DFT results

Y2(CO3)3 in Amm2, (122) surface plane by DFT (r2SCAN) (remark: may be polar) → surface energy γ 0.67 J/m2
BiGeTaO6 in P312, (10-11) surface plane by DFT (r2SCAN) → surface energy γ 0.78 J/m2
ScPb2 in P6_222, (20-21) surface plane by DFT (r2SCAN) → surface energy γ 0.58 J/m2
Be2InSi2N5 in C2, (201) surface plane by DFT (r2SCAN) → surface energy γ 2.24 J/m2